[DFT-r2SCAN] rock-salt tantalum monocarbide [Fm-3m], (001)-plane biaxial strain: -1.6%: minimum optical phonon frequency ω_min at the Γ point (imaginary modes negative) = 513.2 cm^-1
[DFT-r2SCAN] Au2MgZn [P4/mmm]: E_f = -0.43 eV per atom
[DFT-PBEsol] tetragonal CrRhPd₆ [P4/mmm] (remark: not the ground state; doubtful): crystallographic density D_x = 11.56 g/cm^3, mean NN distance = 2.709 Å, a = 5.435 Å, lattice parameter c = 3.858 Å, mean bond length between the Rh site and its 12 nearest neighbours = 2.727 Å
[DFT (LDA)] monoclinic ordered ZnS₀.₅Se₀.₅ [Cm]: calculated direct gap E_g,dir = 1.458 eV
[mBJ] Al4PAsSb2 [Cm], -1.5% uniaxial strain along [001]: CBM effective mass = 0.40 m_e
[r²SCAN+D3(BJ)] monoclinic gold trichloride [P2₁/c], at 4 gigapascals: CBM effective mass = 2.22 m_e
[DFT (LDA)] rhombohedral Mg₄PdHg₂ [R-3m]: average DOS within approximately ±0.2 eV of the Fermi level = 0.307 states/eV per atom
[HISS] trigonal Ti₆C [P-31m]: calculated E_g = 0.00 eV
[LAK] cubic ordered Hf₀.₇₅Zr₀.₂₅N [Pm-3m]: E_f = -1.81 eV per atom
[evGW0@r²SCAN] cubic sulphur hexafluoride [Im-3m], at 6 gigapascals: calculated E_g = 13.53 eV
[DFT-r2SCAN] orthorhombic Pb₃SnS₄ [Cmmm], at 4.5 gigapascals: longest S bond length in the first coordination shell = 2.939 Å, relative volume change = -6.734 %
[PBEsol+D3] tetragonal AgAlPbSe₄ [I-4] (remark: doubtful: it includes the strain energy of another functional's geometry): E_f = -0.32 eV per atom
[MACE-MPA-0 (machine-learned potential)] trigonal Sr₂AlGaSn₂H₂ [P3m1]: bulk modulus = 42 GPa
[PBEsol+SOC] cubic NaAc₂FeS₆ [Fm-3m]: calculated E_g = 0.00 eV
[SCAN] YLuCr2O8 [I-4m2], spins ferromagnetic: magnetization M = 0.17 μB/atom
[r²SCAN+D3(BJ)] monoclinic PdV₂Se₆ [C2/m]: average DOS within approximately ±0.2 eV of the Fermi level = 0.651 states/eV per atom
[DFT-PBEsol] Sc2Mn4SiGeC2 [Amm2], +6.75% shear strain between [100] and [001]: magnetization M = 0.44 μB/atom
[DFT-HSE06] monoclinic CsRbAg₆Te₄ [C2/m], [001] axis strained uniaxially by +0.8%: calculated direct gap E_g,dir = 2.960 eV, strain-induced change in total energy = 0.084 meV/atom, uniaxial tensile stress (negative in compression) = 0.086 GPa
[DFT-HSE06] tetragonal MnIr₇ [I4/mmm]: magnetization M = 0.00 μB/atom
[rev-vdW-DF2] trigonal Al₂CuInO₅ [P3m1], fixed Sc₂CuInO₅ cell: average DOS within approximately ±0.2 eV of the Fermi level = 0.403 states/eV per atom, maximum local spin moment = 0.088 Bohr magnetons
[MACE-MPA-0 (machine-learned potential)] DySnO [P4/nmm] (remark: not the ground state): G_H = 25.18 GPa, Young's modulus (Voigt–Reuss–Hill average) = 66.73 GPa, elastic stiffness coefficient c11 = 105.8 GPa, elastic stiffness coefficient c12 = 40.70 GPa, elastic stiffness coefficient c13 = 41.95 GPa, elastic stiffness coefficient c33 = 112.8 GPa
[GW (G₀W₀@PBE)] tetragonal LiCd₂InSe₄ [I-42m]: calculated direct gap E_g,dir = 2.121 eV
[DFT-r2SCAN] L12 uranium trialuminide (remark: not the ground state; doubtful): minimum optical phonon frequency ω_min at the Γ point (imaginary modes negative) = 169.4 cm^-1
[r²SCAN+SOC] monoclinic SnSi₄Ge₄C [Cm], (100)-plane biaxial strain: +1.5%: V/N = 20.4 Å3/atom